{"compound": "NiIrS4", "space_group": "P2_1/c, monoclinic", "method": "DFT-r2SCAN", "Ni 3d orbital occupancy per atom": 8.5, "centre of gravity of the occupied Ni 3d states with respect to the Fermi energy [eV]": -3.28, "Ir 5d orbital occupancy per atom": 7.5, "centre of gravity of the occupied Ir 5d states with respect to the Fermi energy [eV]": -4.27, "S 3p orbital occupancy per atom": 4.3, "centre of gravity of the occupied S 3p states with respect to the Fermi energy [eV]": -5.29}
{"compound": "Eu2CdP2", "space_group": "Cmc2_1, orthorhombic", "method": "r²SCAN+rVV10", "magnetization M [μ_B/atom]": 2.8}
{"compound": "Ba2InGeSe5", "space_group": "Cmc2_1, orthorhombic", "method": "DFT-HSE06", "calculated Eg (with SOC) [eV]": 0.00}
{"compound": "C18H17N3S2", "space_group": "P2_1, monoclinic", "method": "r²SCAN+rVV10", "avg. Bader vol. (C) [Å^3]": 10.6, "avg. Bader vol. (H) [Å^3]": 6.3, "avg. Bader vol. (N) [Å^3]": 12.4, "avg. Bader vol. (S) [Å^3]": 28.6}
{"compound": "Tl3Np3GeS8", "space_group": "R-3m, rhombohedral", "method": "DFT-HSE06", "calculated energy gap [eV]": 1.0}
{"compound": "FeAuI4", "space_group": "I-4, tetragonal", "method": "r²SCAN+U+rVV10 shifted to the HSE06 gap", "refractive index for 589 nm light polarised normal to the c axis": 3.73, "index of refraction for c-polarized light (589 nm)": 4.63}
{"compound": "CuAu6Al3", "space_group": "P21/m", "method": "DFT-r2SCAN", "average volume per atom [Å³/atom]": 17}
{"compound": "CsTlCeF6", "space_group": "P312, trigonal", "method": "DFT-HSE06", "calculated energy gap [eV]": 3.7}